[transition-state theory on ωB97M-V//r²SCAN+rVV10] a-SiO2 surface, OH coverage 4.1 nm⁻², etch step (*O)3Si(OH) + HF(g) → (*O)3SiF + H2O(g) (HF replacing OH, with a neighbouring group of the surface as the proton's relay), Si site with initial Si–O bond lengths of 1.59, 1.61, 1.64 and 1.65 Å, cell area 1.45 nm² (remark: r2SCAN+rVV10 missed its lab check on barriers; one patch of a glass that a learned potential made; one site of one small amorphous model; the surface is metastable, as it has a lower form): log10 of the rate per empty site in s⁻¹ for gas-phase reactant at 1 Torr crossing the barrier at 250 °C = 1.2, log10 of the rate per empty site in s⁻¹ for gas-phase reactant at 1 Torr crossing the barrier at 600 °C = 1.4, log10 k (k in s⁻¹) at 25 °C, starting from the adsorbed state = -0.7, log10 k (k in s⁻¹) at 250 °C, starting from the adsorbed state = 4.5, log10 k (k in s⁻¹) at 600 °C, starting from the adsorbed state = 7.2
[transition-state theory on rev-vdW-DF2//r²SCAN+rVV10] hydrogen-terminated Si(111) surface with one H atom bonded to each topmost Si, reaction Si-H* + ZrCl4 → Si-ZrCl3* + HCl (ligand exchange on a hydrogen-ended surface), 1.15 nm² supercell (remark: not checked against measurements): log10 reaction rate (s⁻¹ per free site, from the gas, 1 Torr, 100 °C) = -19.3, log10 reaction rate (s⁻¹ per free site, from the gas, 1 Torr, 200 °C) = -14.9, log10 reaction rate (s⁻¹ per free site, from the gas, 1 Torr, 300 °C) = -12.0, log10 reaction rate (s⁻¹ per free site, from the gas, 1 Torr, 400 °C) = -9.9, log10 k for the surface reaction of the adsorbed reactant (k in s⁻¹, 100 °C) = -12.8, log10 k for the surface reaction of the adsorbed reactant (k in s⁻¹, 200 °C) = -7.4
[transition-state theory on r²SCAN+rVV10] H/Si0.5Ge0.5(100)-(2×1) at a coverage of one H on each dimer atom, etch step (*Ge)(*Si)SiF2 + HF(g) → (*Ge)SiF3 + *SiH (HF breaking the Si-Si back bond; once the site has reacted with 1 HF), at the Si that starts bonded to F at 1.60, F at 1.61, Si at 2.35 and Ge at 2.39 Å, whose 2.35 Å bond breaks, 1.22 nm² cell (remark: this method missed its lab check on barriers; one random arrangement of the alloy): log10 reaction rate (s⁻¹ per free site, from gas, 1 Torr, 25 °C) = -15.3, log10 reaction rate (s⁻¹ per free site, from gas, 1 Torr, 250 °C) = -7.5, log10 reaction rate (s⁻¹ per free site, from gas, 1 Torr, 600 °C) = -3.2, log₁₀ of the surface reaction rate constant k (s⁻¹) from the adsorbed state at 25 °C = -10.3, log₁₀ of the surface reaction rate constant k (s⁻¹) from the adsorbed state at 250 °C = -0.7, log₁₀ of the surface reaction rate constant k (s⁻¹) from the adsorbed state at 600 °C = 4.4